Simulation summary

[vdW-DF-C09] Sc4CSeS2 in Cccm: calculated band-gap energy = 0.00 eV
[r2SCAN] CrMo3V8 in C2/m, no. 12, +1% biaxial strain in the (100) plane: electronic density of states near the Fermi level (within about 0.4 eV) = 1.157 states/eV per atom, total energy per atom referenced to zero strain = 2.897 meV atom⁻¹, mean biaxial stress (tension positive) = 2.951 GPa
[rSCAN] Ni4Si6Y in I-42m, no. 121: electronic density of states near the Fermi level (within about 0.4 eV) = 0.373 states/eV per atom
[r2SCAN] Li2O8Ti3Zn in P2_13, no. 198, +1.6% biaxial strain in the (001) plane: total energy per atom referenced to zero strain = 2.938 meV atom⁻¹, mean biaxial stress (tension positive) = 2.787 GPa
[PET-OMAD-S (machine-learned potential)] AlBa5Ga5 in P-6m2, no. 187 (remark: without LO-TO splitting): ω_max(Γ) = 194 cm-1
[HSE06] Pb3SeTe2 in Cmmm, at 2 GPa: electronic density of states near the Fermi level (within about 0.2 eV) = 0.281 states/eV per atom
[PET-OMat-S (machine-learned potential)] Al2FeLa3O9 in Cmmm, no. 65, -1.6% uniaxial strain along [010]: volume = 11.1 Å³ per atom
[AM05] AlNbO6Sn2 in Amm2, no. 38: calculated band-gap energy = 1.44 eV
[PET-OMat-S (machine-learned potential)] Ti2HfC in P63/mmc: softest optical mode frequency at q = 0 (negative if unstable) = 31.53 cm-1
[MS2] AgAuIn8 in C222, no. 21 (remark: doubtful: it includes the strain energy of another functional's geometry): formation energy = -0.06 eV atom⁻¹
[PBEsol] Co3Ge4Pt in C2/m, no. 12: volume = 13.7 Å³ per atom
[r2SCAN] Ga2Se4Zn in Fd-3m, no. 227, -1.5% uniaxial strain along [110]: volume = 21.7 Å³ per atom
[MACE-MPA-0 (machine-learned potential)] La2Ir3Pd4 in Fmmm: volume = 19.0 Å³ per atom
[r2SCAN] AgInSe2 in Pmn2_1, no. 31: electronic density of states near the Fermi level (within about 0.4 eV) = 0.067 states/eV per atom, energy difference ΔE with respect to the I-42d ordered configuration = 69.12 meV atom⁻¹
[LDA] C2HfSi in P6_3mc, no. 186: CBM effective mass = 0.30 m_0
[PET-OMat-S (machine-learned potential)] SZn in P6_3mc, no. 186, +3% biaxial strain in the (0001) plane: total energy per atom referenced to zero strain = 15.92 meV atom⁻¹, mean biaxial stress (tension positive) = 3.996 GPa
[SevenNet-l3i5 (machine-learned potential)] Cr5Si in Cmmm: Voigt–Reuss–Hill shear modulus = 54.75 GPa, VRH-averaged elastic modulus E = 150.5 GPa, Poisson's ratio (Hill) = 0.374, longitudinal sound speed in the polycrystalline material = 6.318 km/s, transverse sound velocity vt of the polycrystalline aggregate = 2.834 km/s, θD^el = 419.3 K
[SG4] BaRb2Se4Si in I-42m, no. 121: calculated band-gap energy = 2.10 eV
[TPSSh] Hg6SSe4Te in C222, no. 21, on the lattice of Cd6Se4TeS: calculated Eg^dir = 0.248 eV
[r2SCAN] MgS2Zr in P6_3/mmc, no. 194: hole effective mass (harmonic mean over directions) = 0.409 m_0, Voigt–Reuss–Hill shear modulus = 70.69 GPa, VRH-averaged elastic modulus E = 174.4 GPa, stiffness matrix element C11 = 191.2 GPa, stiffness matrix element C12 = 56.36 GPa
[PET-OMat-S (machine-learned potential)] Sc6MoO12 in R-3 (remark: without LO-TO splitting): ω_max(Γ) = 750 cm-1
[PBEsol] ordered K2Na0.5Li0.5BP2 in Cm, no. 8, at 3 GPa: CBM effective mass = 0.89 m_0
[SCAN+rVV10] Au7Nb in Fm-3m, no. 225: formation energy = 0.11 eV atom⁻¹
[r2SCAN] Ag2AlHgSc4 in R-3m, no. 166: formation energy = -0.41 eV atom⁻¹
[LAK] Ga4Bi3N in Pm-3m: volume = 25.2 Å³ per atom
[PBEsol] ScAgCuAl in F-43m: volume = 15.9 Å³ per atom
[PBEsol] F3In in R-3c, no. 167, -1.5% biaxial strain in the (0001) plane (remark: without LO-TO splitting): ω_max(Γ) = 579 cm-1
[PBEsol] Cd2Ga2Sn3 in C2/c, no. 15, P-1 order with 75% unlike pairs: formation energy = 0.06 eV atom⁻¹
[r2SCAN] In4PAsSb2 in C2: volume = 30.9 Å³ per atom
[r2SCAN] GdGe2NiSn4 in R-3m, no. 166: electronic density of states near the Fermi level (within about 0.2 eV) = 0.310 states/eV per atom, near-EF spin polarization = 1.44 %, largest local spin magnetic moment μ_spin = 6.827 μ_B
[HSE06] O2Si in P6_322, no. 182, -1% uniaxial strain along [1-100]: calculated band-gap energy = 7.34 eV [experimental value: unstrained O2Si (phase not stated): band gap = 8.6 eV]
[HSE06@PBE] S2Sn, 2D form, +2% biaxial strain in its plane: calculated Eg^dir = 2.672 eV